When an O atom (bonded to 1 In and 2 Ga; 3.03 Å from the defect) at interstitial H (charge -1; as a hydroxyl; nearest metals Zn at 2.5 Å, Zn at 2.5 Å, Ga at 2.6 Å, Ga at 2.6 Å and Ga at 2.9 Å) in amorphous In-Ga-Zn oxide (In:Ga:Zn = 1:2:1) is calculated with HSE06 on r2SCAN geometries (remark: such values missed their lab check; a learned potential made the glass; metals trap two of the electrons, and in HSE06 such forms are almost never as stable as charge +1; includes a lasting rearrangement of the glass), the ¹⁷O quadrupole coupling constant (C_Q) is -4.78 MHz.
We ran PBEsol on sub-stoichiometric tetragonal Hf₀.₅Zr₀.₅O₂ (P42/nmc) with 3.12% uncompensated vacancies on O sites (polar-phase (001) in-plane lattice, ε∥ = -2%, this phase in its lowest-energy epitaxial orientation, single quasirandom Hf₁₆Zr₁₆O₆₂ supercell) (remark: not checked against measurements) and found that its mean high-frequency relative permittivity is 5.91.
We ran PBEsol on HSE06 geometries on Ge on Si's site next to P on Si's site in beta-Si3N4 (space group P63/m) (charge 0, spin 1/2, about C1 symmetry, nucleus: Ge with 4 N at 1.86 to 2.02 Å, part of the defect and with the most spin) (remark: this charge is never the stable one; the isotropic part lacks core polarization) and found that its a_iso(⁷³Ge) is -648 MHz and its uniaxial part (A∥ − A_iso)/2 of the Ge-73 hyperfine tensor is -9.38 MHz.
We ran rev-vdW-DF2 on the reaction HfH(NH2)CpCl2* → Hf(NH2)CpCl2* + H* on Hf/N-terminated HfN(100) (remark: this method missed its lab check) and found that its activation energy (Ea) relative to the adsorbed reactant state is 0.92 eV.
When an O atom (bonded to 3 In and 1 Ga; 3.33 Å from the defect) at an O vacancy holding two H (charge +2; as one H on metal and a hydroxyl; the missing O was bonded to 3 In and 1 Ga; nearest metals In at 2.0 Å, In at 2.2 Å, Ga at 2.4 Å, In at 2.8 Å and In at 3.8 Å) in amorphous indium gallium oxide with an atomic In:Ga ratio of 1:1 is calculated with HSE06 on r2SCAN geometries (remark: such values missed their lab check; a learned potential made the glass), the ¹⁷O quadrupole coupling constant (C_Q) is -2.53 MHz.
When substitutional nitrogen on the oxygen site in θ-aluminum(III) oxide (at the O site with 3 Al neighbors (average distance 1.83 Å), spin moment 1 μB in the +2 charge state and 0 μB in the +1 charge state, with the +1 charge state in a metastable structure) is calculated with HISS (remark: such values missed their lab check), the emission linewidth at 0 K for electron capture by the +2 charge state is 0.70 eV.
We ran rev-vdW-DF2 on the reaction cyclo[CH(Si)CHCHCHCH]* → (Cp)* + Si* on Si-terminated Mo5Si3(110) (remark: not checked against measurements) and found that its reaction energy with each species adsorbed separately is 0.48 eV.
We ran rev-vdW-DF2 on r2SCAN+rVV10 geometries on one HF molecule in a-SiO₂ after densification (at one cell's bottleneck, in a ring of 9 Si and 9 O atoms, centred 1.9 Å from the nearest atom of the undisturbed glass, closest contact H to O 1.55 Å) (remark: not checked against measurements; the glass is a bond-switching model; a lower path may be missing) and found that its permeation activation energy EP (maximum along the most favorable pathway through the glass, measured from the free gas) is 0.74 eV and its migration energy Em (deepest site to the peak of the lowest-barrier path across the glass) is 1.05 eV.